First-principles data

When Sn4Pb4Se2Te3S3 (space group #6) is calculated with sX-LDA, the photon energy at which the absorption coefficient reaches 10 μm⁻¹ is 1.017 eV, the reflectivity R(λ = 589 nm) is 60.44 %, the RI at 589 nm is 4.997, the optical constant k at λ = 589 nm is 3.816, the RI at 193 nm is 1.139 and the optical constant k at λ = 193 nm is 1.982.

We ran HSEsol on Ag2CaGeS4 (space group #23) and found that its photon energy at which the absorption coefficient reaches 10 μm⁻¹ is 3.317 eV, its reflectivity R(λ = 589 nm) is 20.48 %, its RI at 589 nm is 2.653, its optical constant k at λ = 589 nm is 0.013, its RI at 193 nm is 2.455 and its optical constant k at λ = 193 nm is 1.663.

When Pb substituting for Ge in Ge3Si3N8 (space group P-6) (1 in 6) is calculated with GGA-PBEsol, the photon energy at which the absorption coefficient reaches 10 μm⁻¹ is 3.693 eV, the reflectivity R(λ = 589 nm) is 17.02 %, the RI at 589 nm is 2.405, the optical constant k at λ = 589 nm is 0.000, the RI at 193 nm is 2.632 and the optical constant k at λ = 193 nm is 0.967.

We ran GGA-PBEsol on K3NaH4S4 (space group P1) and found that its photon energy at which the absorption coefficient reaches 10 μm⁻¹ is 4.980 eV, its reflectivity R(λ = 589 nm) is 6.844 %, its RI at 589 nm is 1.709, its optical constant k at λ = 589 nm is 0.000, its RI at 193 nm is 1.976 and its optical constant k at λ = 193 nm is 0.916.

We ran HSE06+D3 on WMo3S4Se4 (space group #6) and found that its photon energy at which the absorption coefficient reaches 10 μm⁻¹ is 2.319 eV, its reflectivity R(λ = 589 nm) is 35.90 %, its RI at 589 nm is 3.989, its optical constant k at λ = 589 nm is 0.041, its RI at 193 nm is 2.591 and its optical constant k at λ = 193 nm is 2.288.

We ran TASK on Bi2SrO6 (space group #162) and found that its photon energy at which the absorption coefficient reaches 10 μm⁻¹ is 3.147 eV, its reflectivity R(λ = 589 nm) is 12.41 %, its RI at 589 nm is 2.087, its optical constant k at λ = 589 nm is 0.000, its RI at 193 nm is 2.023 and its optical constant k at λ = 193 nm is 0.698.

We ran MN15 on PbSr4O6 (space group #167) and found that its photon energy at which the absorption coefficient reaches 10 μm⁻¹ is 5.575 eV, its reflectivity R(λ = 589 nm) is 9.030 %, its RI at 589 nm is 1.859, its optical constant k at λ = 589 nm is 0.000, its RI at 193 nm is 2.046 and its optical constant k at λ = 193 nm is 0.641.

When In2AlGaMg2O8 (space group #8) is calculated with RS-DDH, the photon energy at which the absorption coefficient reaches 10 μm⁻¹ is 5.685 eV, the reflectivity R(λ = 589 nm) is 7.651 %, the RI at 589 nm is 1.765, the optical constant k at λ = 589 nm is 0.000, the RI at 193 nm is 2.001 and the optical constant k at λ = 193 nm is 0.264.